DFT results

[RPBE on r²SCAN geometries] nickel monoaluminide (space group Pm-3m), Mn substituting for Al at the (112) antiphase boundary, rigid-body shift (1/2)[11-1] (remark: not checked against measurements): E_seg at the site nearest the fault plane, negative for binding = -0.218 eV
[HSE06 on r²SCAN geometries] InN (space group P63mc), interstitial Na at the inversion domain boundary of the type IDB* on (10-10), charge +1 (remark: not checked against measurements): minimum segregation energy over the fault sites (E_seg < 0 when bound) = -0.650 eV
[RPBE on rescaled rev-vdW-DF2 geometries] one scandium atom incorporated on the cobalt sublattice of CoSi at 0.1 Å below the Co/Si-terminated (100) face, scandium relaxes away from the ideal site (remark: the same calculation in rev-vdW-DF2 missed its lab check on pure metals): ΔE_seg (this site minus the equivalent site at 4.3 Å depth) = -2.35 eV
[rev-vdW-DF2] substitutional Ir at the Rh site 2.3 Å below the Al/Rh-terminated RhAl(110) surface (remark: this method missed its lab check on pure metals; reference state: run without spin, though it may be magnetic): ΔE_seg (this site minus the equivalent site at 4.3 Å depth) = 0.04 eV
[r²SCAN] osmium (space group P63/mmc), substitutional Rh solute on the Os site at the (0001) deformation fault (I2) (remark: not checked against measurements): E_seg at the site nearest the fault plane, negative for binding = -0.254 eV
[PBEsol on rescaled r²SCAN geometries (VASP)] SiC (space group P63mc), interstitial H at the single Shockley stacking fault (3,1) on (0001), 4H polytype, Zhdanov numbers counted towards the Si face, charge +1 (remark: not checked against measurements; a relaxation didn't converge; uncertain by about 0.005 eV from the potential step across the fault): ΔE_seg, lowest-energy site close to the fault middle, measured from the energetically favoured side of the polar fault, negative when bound = 0.014 eV
[RPBE on r²SCAN geometries] rhenium (space group P63/mmc), substitutional Ir solute on the Re site at the (0001) deformation fault (I2) (remark: not checked against measurements): E_seg at the site nearest the fault plane, negative for binding = 0.266 eV, ΔE_seg (most favorable site near the fault, negative = segregation favored) = -0.001 eV
[RPBE on r²SCAN geometries] titanium (space group P63/mmc), substitutional La solute on the Ti site at the (0001) deformation fault (I2) (remark: not checked against measurements): E_seg at the site nearest the fault plane, negative for binding = -0.485 eV
[r²SCAN] CdSe (space group P63mc), F on Se's site at the I2 stacking fault on (0001), charge +1 (remark: not checked against measurements): dopant segregation energy at the site closest to the fault plane, taken from the side of the polar fault with the lower dopant energy, negative values meaning segregation is favored = 0.048 eV, dopant segregation energy at the most favorable site near the fault, taken from the side of the polar fault with the lower dopant energy, negative values meaning segregation is favored = -0.001 eV
[r²SCAN] platinum (space group Fm-3m), Mn substituting for Pt at the unstable stacking fault for 1/6[11-2] slip on (111) (remark: not checked against measurements): E_seg at the site nearest the fault plane, negative for binding = 0.030 eV, ΔE_seg (most favorable site near the fault, negative = segregation favored) = -0.052 eV, change in fault energy per 1% of sites, estimated for a dilute random solid solution = -3.5 mJ/m²
[HSE06 on r²SCAN geometries (VASP)] BP (space group F-43m), interstitial He at the coherent twin boundary on (111), a rotation twin, charge 0 (remark: not checked against measurements): minimum segregation energy over the fault sites (E_seg < 0 when bound) = -0.551 eV